DFT results

[r²SCAN with HSE06's shift] a-Ge0.31Sb0.16Se0.53 (remark: a learned potential made the glass; this method failed a lab check: Tauc gap, between like materials): calculated Tauc gap = 1.056 eV
[r²SCAN with HSE06's shift] a-Hf0.65Mg0.35O1.65 (remark: a learned potential made the glass): calculated Tauc gap = 5.566 eV, refractive index at 633 nm = 1.967
[r²SCAN with HSE06's shift] amorphous silicon calcium oxynitride (Ca/(Si+Ca) = 0.35, N/(N+O) = 0.22) (remark: a learned potential made the glass): calculated Tauc gap = 5.767 eV, refractive index at 633 nm = 1.700
[r²SCAN with HSE06's shift] amorphous Al91Hf9 oxide (remark: a learned potential made the glass): calculated Tauc gap = 6.012 eV, refractive index at 633 nm = 1.724